DFT results

PET-OMat-S (machine-learned potential) gives HfMoTiN3 (P3m1) (remark: without LO-TO splitting) a highest Γ-point phonon frequency of 522 1/cm.

r²SCAN gives rock-salt yttrium phosphide an E_f of -1.89 eV per atom. In the lab, it shows a formation enthalpy of -73.7 kcal/mol (NaCl type).